Simulation summary

At the r2SCAN level, monoclinic Ba₄Zn₅Bi (C2/m, monoclinic) (remark: doubtful: the cell and its end members may not have kept one structure) shows an E_mix (ref. Ba₂Zn₃ and Ba₂Bi₃, both Immm) of 22.37 meV per atom.